First-principles data

[DFT (r2SCAN)] tetragonal RhCrTi2 in P4/mmm: Ti 3d orbital occupancy per atom = 2.8, occupied Ti 3d band centre relative to E_F = -2.08 eV, Cr 3d orbital occupancy per atom = 5.2, occupied Cr 3d band centre relative to E_F = -1.63 eV, Rh 4d orbital occupancy per atom = 8.3, occupied Rh 4d band centre relative to E_F = -3.65 eV
[DFT (r2SCAN)] tetragonal ZnNi9Co2 in P4/mmm: Co 3d orbital occupancy per atom = 7.7, occupied Co 3d band centre relative to E_F = -3.02 eV, Ni 3d orbital occupancy per atom = 8.8, occupied Ni 3d band centre relative to E_F = -2.32 eV, Zn 3d orbital occupancy per atom = 10, occupied Zn 3d band centre relative to E_F = -7.42 eV
[DFT (r2SCAN)] RaOsF6 in R-3m: Os 5d orbital occupancy per atom = 5.4, VBM-referenced center of mass of the occupied Os 5d partial DOS = -4.11 eV, F 2p orbital occupancy per atom = 5.6, VBM-referenced center of mass of the occupied F 2p partial DOS = -5.71 eV
[DFT (r2SCAN)] LaMgCu2Ga2 in P-3m1: La 5d orbital occupancy per atom = 2.2, occupied La 5d band centre relative to E_F = -1.86 eV, La 4f orbital occupancy per atom = 0.1, occupied La 4f band centre relative to E_F = -1.52 eV, Cu 3d orbital occupancy per atom = 9.7, occupied Cu 3d band centre relative to E_F = -3.23 eV
[DFT (r2SCAN)] hexagonal IrRuInBa3O9 in P6_3mc: Ru 4d orbital occupancy per atom = 5.7, VBM-referenced center of mass of the occupied Ru 4d partial DOS = -4.80 eV, Ir 5d orbital occupancy per atom = 6.6, VBM-referenced center of mass of the occupied Ir 5d partial DOS = -3.82 eV, O 2p orbital occupancy per atom = 5.0, VBM-referenced center of mass of the occupied O 2p partial DOS = -3.53 eV
[r²SCAN+rVV10] triclinic C4H13NO6P2Zn in P-1: N 2p orbital occupancy per atom = 4.2, VBM-referenced center of mass of the occupied N 2p partial DOS = -7.03 eV, H 1s orbital occupancy per atom = 0.6, VBM-referenced center of mass of the occupied H 1s partial DOS = -5.15 eV, Zn 3d orbital occupancy per atom = 9.9, VBM-referenced center of mass of the occupied Zn 3d partial DOS = -3.82 eV
[DFT (r2SCAN)] tetragonal FeLaAsO: La 5d orbital occupancy per atom = 1.4, VBM-referenced center of mass of the occupied La 5d partial DOS = -4.19 eV, La 4f orbital occupancy per atom = 0.2, VBM-referenced center of mass of the occupied La 4f partial DOS = -3.31 eV, Fe 3d orbital occupancy per atom = 6.7, VBM-referenced center of mass of the occupied Fe 3d partial DOS = -2.89 eV
[DFT (r2SCAN)] monoclinic MoHoO4F in P2_1/c: F 2p orbital occupancy per atom = 5.6, VBM-referenced center of mass of the occupied F 2p partial DOS = -2.44 eV